- SnCd4SeTe4 in No. 69: DFT (PBEsol) calculated band gap 0.00 eV
- HfPd4Zn5 in No. 123, (101) face, 12.1 Å thick: DFT (PBEsol) calculated band gap 0.00 eV